Computed values

[PBEsol] GaB4As4Sb in I-4: enthalpy of formation = 0.1 eV per atom
[vdW-DF] LiSc2TaO6 in P21/c (remark: doubtful: it includes the strain energy of another functional's geometry): enthalpy of formation = -3.3 eV per atom